When the band of the rock of CH3 bonded to C (mixed with the C-C stretch of CH3 bonded to C; the 2nd highest in wavenumber of 3 such; 2 modes per cell) at the reacting site after the step O-HfCl3* + iPrOH → O-HfCl2(OiPr)* + HCl (earlier: HfCl4 binds at O-H and loses Cl as HCl) on α-cristobalite SiO2(101) surface with 4.9 single silanol groups per nm² (slab model with a cell area of 1.6 nm²) is calculated with GGA-PBEsol (remark: such values missed their lab check in r2SCAN+rVV10; another conformer than in r2SCAN+rVV10; the product may have lower forms), the intensity-weighted average harmonic wavenumber is 887 cm^-1. We ran r²SCAN+rVV10 on the band of the symmetric N-H stretch of NH2 bonded to Hf (one mode per cell) at the reacting site before the step N-Hf(NH2)(NEtMe)2* + NH3 → N-Hf(NH2)2(NEtMe)* + HNEtMe (earlier: Hf(NEtMe)4 binds at N-H and loses NEtMe as HNEtMe, then NH3 replaces the grafted group's NEtMe with NH2, releasing HNEtMe) on β-Si3N4(0001) surface terminated with 6.0 NH2 and 6.0 NH per nm² (slab model with a cell area of 1.5 nm²) (remark: such values missed their lab check in r2SCAN+rVV10) and found that its harm. freq. is 3476 cm^-1, its fundamental frequency in the Morse oscillator model is 3316 cm^-1 and its harmonic frequency of the deuterated isotopologue (D replacing H) is 2514 cm^-1. We ran r²SCAN+rVV10 on a gain peak (mostly the bend of OH bonded to three Al) in the infrared difference spectrum (after less before, reacting groups only, field normal to the surface, 20 cm-1 line width) of the step O-SiMe3* + Al2Me6 → O-Al2Me5* + SiMe4 (earlier: SiMe3(NMe2) binds at O-H and loses NMe2 as HNMe2) on hydroxylated α-Al2O3(0001), with 15.3 bridging OH per nm² (1.4 nm² cell) (remark: such values missed their lab check in r2SCAN+rVV10; the product may have lower forms) and found that its harm. freq. is 1278 cm^-1. We ran r²SCAN+rVV10 on the band of the O-H stretch of hydrogen-bonded OH bonded to two Hf (one mode per cell) at the reacting site before the step O-H* + MoO2Cl2 → O-MoO2Cl* + HCl on amorphous HfO2 with 6.7 OH/nm² (slab model with a cell area of 1.2 nm²) (remark: such values missed their lab check in r2SCAN+rVV10; one small patch, and a learned potential made the glass) and found that its harm. freq. is 3528 cm^-1 and its harmonic frequency of the deuterated isotopologue (D replacing H) is 2570 cm^-1.